Calculated properties

Formula, System, Method, Remark, Result
amorphous Si4O5N2, "reaction Si-N + H2O → Si-OH + H-N of one molecule with one Si-N bond, at one 1.84 Å bond picked for a low transition state and for a low product, with the attacked Si bonded to 3 O and 1 N, and the leaving N to 3 Si at angles of 110° and 142° to the bond", rev-vdW-DF2 on r²SCAN+rVV10 geometries, "barely checked against measurements; a learned potential made the glass; probably about 0.2 eV too low, to judge by coupled cluster on molecules", transition-state energy relative to the gas-phase molecule and pristine glass 0.20 eV; reaction barrier measured from the molecule's most stable state beside the bond 0.27 eV
wurtzite Al₀.₈₃Sc₀.₁₇N with 4.17% La on the cation sublattice, "zero stress, one Al₃₈Sc₈La₂N₄₈ special quasirandom structure (SQS)", HSE06, the same calculation in r2SCAN+rVV10 missed its lab check, "ε∞ perpendicular to c 4.66; ε∞,∥ 4.79"
wurtzite-structured ZnO(10-10) with no adsorbates, "reaction MoO2Cl* → MoO2* + Cl* (further dissociation; following MoO2Cl2 → MoO2Cl* + Cl*; the grafted Mo is bonded to two O of the surface), 1.34 nm² simulation cell", RPBE//r²SCAN+rVV10, not checked against measurements, ΔE_rxn -0.18 eV; reaction energy to the product at the most stable site found -0.57 eV
one CO molecule interacting with a free-standing graphene sheet with a naphthalene-shaped ten-atom vacancy whose 8 edge atoms are each bonded to one H atom, at the transition state for permeation, r²SCAN+rVV10, -, "maximum guest harmonic frequency in the rigid-sheet approximation 2163 1/cm; 2nd highest harmonic vibrational frequency of the guest (sheet fixed) 158 1/cm; harmonic vib. freq. of the guest (3rd highest, fixed host) 132 1/cm"